| Formula | Space group | System | Method | Result |
|---|---|---|---|---|
| RuTiSb | F-43m, no. 216 | using the TiNiSb cell parameters | rSCAN | density of states N(E) averaged over approximately EF ± 0.2 eV 1.295 states/eV per atom; Fermi velocity averaged over the Fermi surface 2.611 10⁵ m/s |
| InYN2 | P4/nmm, no. 129 | +1.6% strain along [110], no Poisson relaxation | vdW-DF-C09 | calculated band-gap energy 0.6 eV |